Within GW (G0W0@PBE), ScInN2 (P4/mmm) is found to have a calculated band-gap energy of 0.8 eV.